Simulation summary

formula, symmetry, method, magnetization M [μB/atom]
MgFeCr4O8, F-43m, r2SCAN+U, 0.14
KGdS2, R-3m, r2SCAN meta-GGA, 0.00
uranyl hydroxide, Aea2, r2SCAN+rVV10, 0.00
elpasolite K2NaScF6, -, r2SCAN+rVV10, 0.00
CuMn2Cr2Se6, R-3, r2SCAN meta-GGA, 1.36
BaPbCu4O6, C2221, r2SCAN meta-GGA, 0.00
VFe2Co, Fm-3m, r2SCAN meta-GGA, 1.41
Bi2Sn5Te6Se2, P-3m1, r2SCAN+rVV10, 0.00
Sr2ZnAs2, Pmmn, r2SCAN meta-GGA, 0.00
NH4NiCl3, I4/mcm, r2SCAN meta-GGA, 0.00
Ba2CrMoO6, Fm-3m, r2SCAN meta-GGA, 0.20
NaFe3TiO7, C2, r2SCAN+U, 0.00
BaOs2As2, I4/mmm, DFT (PBE), 0.00
BaNiO3, Pnma, DFT (PBE), 0.00
LaRhZn2, Pnma, r2SCAN meta-GGA, 0.00
Tl4Ni3Cl10, I4/mmm, r2SCAN+U+rVV10, 0.00